Computed values

crystal, space group, method, calculated least direct gap [eV]
orthorhombic Cu₃Co₉O₁₆ (copper cobalt oxide), "C222, #21", r2SCAN+U, 1.19
trigonal PtSi₂As₄, "P-3, #147", r2SCAN+rVV10, 0.94